Task: estimate the HSE result for Sc6As2PSe3 in C2/m.
Answer: bulk modulus B0 95 GPa